Calculated properties

Crystal  Space group  Case  expt.  Theory  Result
stibnite-type Bi$_{2}$S$_{3}$ (100)  -  -  -  r2SCAN+rVV10  surface energy γ 0.3 J m-2
Sc$_{8}$CN$_{3}$  R$\bar{3}$m, rhombohedral  interstitial helium  -  r²SCAN  binding energy of a single interstitial He atom -1.80 eV; relaxation volume Ω$_{rel}$ of an interstitial helium atom 4.7 Å^3; change in total magnetic moment of the cell on adding one He atom 0.00 μ_B
ZnBi$_{4}$O$_{9}$  P2/c, monoclinic  neutral oxygen-site vacancy  -  r²SCAN  vacancy-induced change in total magnetic moment 0.00 μ_B
Sn$_{2}$Y (041)  Cmcm, orthorhombic  -  -  r²SCAN  surface energy γ 0.9 J m-2
V$_{3}$RbO$_{8}$  P2$_{1}$/m, monoclinic  -  -  r²SCAN  density 3.66 g/cm3; formation energy with respect to competing phases -8 meV atom⁻¹; energy of cohesion 5.65 eV atom⁻¹
Ga2SiTe  I-42d  -  -  r2SCAN with spin-orbit coupling  energy separation between the valence-band maximum and the split-off band in r2SCAN 0.434 eV; r2SCAN spin splitting at the valence band maximum 0.000 meV; linear spin-splitting coefficient at the valence band maximum (r2SCAN) 0.05 eV Å; relative weight of the Rashba component in the r2SCAN valence-band-edge spin texture 0.00 %; r²SCAN spin-splitting energy ΔE at the CBM 0.000 meV
naquite (FeSi)  -  -  -  r²SCAN  Wulff shape elongation 1; flatness of the equilibrium crystal shape 1; fraction of the Wulff shape covered by the predominant {hkl} family 41 %; mean surface energy of the equilibrium morphology 2.14 J m-2; nanoparticle formation energy (size 5 nm) -0.095 eV atom⁻¹; equilibrium morphology sphericity 0.97
LaPt2Al2  P4/nmm  (112) surface  -  r²SCAN  work function 3.7 eV
Mo$_{8}$RuZr$_{7}$O$_{32}$  I$\bar{4}$2m, tetragonal  -  -  r2SCAN+U  ΔE$_{f}$ -2.7 eV atom⁻¹
Be$_{4}$TeO$_{7}$  F$\bar{4}$3m, cubic  -  density = 4.2 g/cm³ (cubic, powder, measured density)  HSE06  calculated smallest valence-to-conduction band separation at the same k-point 3.67 eV; calculated band gap in the presence of spin-orbit coupling 3.68 eV; density 4.23 g/cm3; formation energy with respect to competing phases -71 meV atom⁻¹
Tc$_{2}$Mg$_{5}$  I4/mmm, tetragonal  -  -  r²SCAN  V/N 19 Å^3/atom
InCdAsS  Pca2$_{1}$, orthorhombic  -  -  r2SCAN+rVV10  net spin moment 0.0 μ_B/atom
Hf4NbN5  P63/mmc  -  -  r²SCAN  V/N 12 Å^3/atom
RuZr$_{5}$Sb$_{3}$ (0001)  P6$_{3}$/mcm, hexagonal  -  -  r²SCAN  surface energy γ 1.3 J m-2
SnNiSc (100)  Pnma, orthorhombic  spin polarisation off  -  r²SCAN  surface energy γ 1.4 J m-2
W$_{2}$Nb$_{3}$B$_{6}$ (151)  Cmmm, orthorhombic  -  -  r²SCAN  surface energy γ 2.8 J m-2
In$_{2}$TaTi$_{3}$C$_{2}$ (10$\bar{1}$0)  P3m1, trigonal  -  -  r2SCAN+rVV10  surface energy γ 2.2 J m-2
Ca4Ag3Zn  Pmm2  -  -  r²SCAN  net spin moment 0.0 μ_B/atom
Zn$_{12}$CdMg$_{3}$S$_{16}$ (321)  I$\bar{4}$3m, cubic  -  -  r²SCAN  surface energy γ 0.8 J m-2
Lu2Hf2O7  C2/m  -  -  r²SCAN  calculated smallest valence-to-conduction band separation at the same k-point 4.86 eV
Ir$_{7}$Ti (331)  Fm$\bar{3}$m, cubic  -  -  r²SCAN  surface energy γ 3.0 J m-2
BeRu$_{2}$Nb (110)  Fm$\bar{3}$m, cubic  -  -  r²SCAN  surface energy γ 2.5 J m-2
SrAlSiN3  P21  -  -  r²SCAN  r2SCAN-calculated ε$_{inf}$ 4.56
Nb$_{2}$TiC$_{3}$ (10$\bar{1}$)  C2/m, monoclinic  -  -  r²SCAN  surface energy γ 1.6 J m-2
AlFe$_{3}$Zr$_{2}$  P6$_{3}$/mmc, hexagonal  -  -  r2SCAN+rVV10  modulus of rigidity 83 GPa; Young's modulus 207 GPa
Ti$_{2}$CdO$_{5}$  Cmcm, orthorhombic  -  -  r²SCAN  density 4.82 g/cm3; formation energy with respect to competing phases 50 meV atom⁻¹; energy of cohesion 5.86 eV atom⁻¹
Pd6Au3Ga  P21/m  -  -  RPBE  RPBE adsorption energy of H -0.44 eV
Sc$_{5}$O$_{7}$ (20$\bar{3}$)  C2/m, monoclinic  -  -  r2SCAN+rVV10  surface energy γ 1.5 J m-2
NaCl-type MgC  -  -  -  r²SCAN  maximum local magnetic moment 1.13 μ_B; μ$_{0M}$ 0.00 T; magnitude of the spin polarization at the Fermi level 0.00 %; energy by which FM order is favored over the best competing order -21.6 meV per magnetic atom
Zn$_{2}$HgMgSe$_{4}$ (110)  I$\bar{4}$2m, tetragonal  -  -  HSE06, as a correction to r2SCAN+rVV10  HSE06-calculated ionization energy (IE) 6.30 eV; HSE06 electron affinity of the most stable surface 4.22 eV
InCu$_{2}$BSe$_{4}$  I$\bar{4}$, tetragonal  -  -  r²SCAN  density 5.74 g/cm3; formation energy with respect to competing phases 51 meV atom⁻¹; energy of cohesion 3.66 eV atom⁻¹
Pd2AgAu  R3m  (10-17) surface  -  r²SCAN  surface energy γ 1.3 J m-2